Computed values

[LAK on r2SCAN geometries] amorphous In-Ga-Zn oxide (In:Ga:Zn = 3:1:2), Zn atom (bonded to 4 O; to 5 O without the defect; 3.88 Å from the defect) at an O vacancy (charge +2; the missing O was bonded to 2 In, 1 Ga and 1 Zn; nearest metals In at 2.1 Å, In at 2.3 Å, Ga at 2.4 Å, Zn at 2.9 Å and Ga at 3.3 Å) (remark: such values missed their lab check; a learned potential made the glass; includes a lasting rearrangement of the glass): quadrupole coupling C_Q of ⁶⁷Zn = -18.8 MHz
[transition-state theory on r2SCAN+rVV10] clean (0001) facet of Ru, reaction Hf(OiPr)4 → C12H27HfO4* + H* (by C-H scission; Hf(OiPr)4 = tetraisopropoxohafnium) at a full inhibitor layer of (dimethylamino)trimethylsilane (bound by SiMe3(NMe2) → SiC5H14N* + ½ H2; 1.9 per nm²), 1.57 nm² supercell, gas pressure 10 Pa (remark: not checked against measurements; an unconfirmed saddle; assumes that the H is carried off; the inhibitors move aside, over an unknown barrier; with estimated vibrations): log10 of the net rate per site in s⁻¹, ignoring competing reactions (150 °C) = -2.6, log10 of the net rate per site in s⁻¹, ignoring competing reactions (250 °C) = -3.0, log10 of the net rate per site in s⁻¹, ignoring competing reactions (350 °C) = -3.3